formula, space group, system, functional, remark, result, experiment
Ca2Pd4AlGe3, P-4m2, "Pb substituting for Al, 1 in 4", PET-OMAD-S (machine-learned potential), -, ΔE_sub 1.20 eV, -
CsYbS2 (11-20), R-3m, 7.9 Å film, HSE06, 4f levels left out, electron affinity 1.39 eV, -
TaWMo3, I4mm, "Zr-on-W substitution (Zr_W), 1 in 5", r2SCAN, -, ΔE_sub 0.10 eV, -
HfZr2Co, Cmc2_1, -, HSE12s, -, calculated energy gap 0.00 eV, -
MgHfZn, -, "(100) film, about 8 Å thick, with In for the outermost Mg", v2-sregTM, -, E_vac − EF 4.13 eV, -
RbBaBr3 (100), Pmmn, 12.2 Å film, r2SCAN, -, calculated energy gap 4.67 eV, -
Y3Ag2Si4 (010), C2/m, 8.4 Å film, PET-OMat-S (machine-learned potential), -, E_surf 1.13 J/m^2, -
Hf6VAs2, P-62m, -, PBEsol, -, calculated energy gap 0.00 eV, -
SrMg5Y4, P4/mmm, "La-on-Y substitution (La_Y) (next to 8 Mg and 6 Y), 1 in 16", r2SCAN+SOC, doubtful: it includes the strain energy of another functional's geometry, ΔE_sub 0.07 eV, -
V2FeGa, Ama2, "neutral V vacancy (site 2 of 2), 32-atom cell", PBEsol, -, DOS near EF (about ±0.4 eV) 0.882 states/eV per atom, -
Ir3RhAl4 (100), I4/mmm, 8.4 Å film, HSE06, -, E_vac − EF 5.15 eV, -
K2OsBr6, I4/m, -, PBEsol, -, DOS near EF (about ±0.4 eV) 0.453 states/eV per atom; spin polarization ratio near the Fermi energy -71.80 %; largest atomic spin magnetic moment 1.263 μB, -
TiRhCoSn, F-43m, "(110) surface, 4.4 Å film", r2SCAN, not the ground state; doubtful, DOS near EF (about ±0.2 eV) 0.751 states/eV per atom; spin polarization ratio near the Fermi energy -19.29 %; largest atomic spin magnetic moment 1.471 μB, -
ε-Ni3N, -, -, r2SCAN, -, lattice constant a 4.573 angstrom; cell length c 4.240 angstrom; density 8.221 g cm⁻³; ⟨dNN⟩ 1.865 angstrom; shortest interatomic distance 1.865 angstrom, "a = 4.622, c = 4.306 Å; Ni3N (hexagonal, P6322): density = 7.66 g/cm³"
CaWO4, C2/c, "neutral W self-interstitial (W_i), 24-atom cell", GW (G0W0@r2SCAN), doubtful, calculated maximum bandgap in the neighbourhood of the Fermi energy 2.497 eV, -
TaIrZn2, F-43m, "Ni-on-Zn substitution (Ni_Zn) (next to 4 Ir and 4 Zn), 1 in 16", HSE06, "doubtful: a hybrid seldom loses a moment, so this one has probably kept a false state from its start", calculated maximum bandgap in the neighbourhood of the Fermi energy 0.341 eV; calculated E_gap (HOMO-LUMO) 0.000 eV; net μ_spin per cell 0.000 μB; largest atomic spin magnetic moment 0.000 μB, -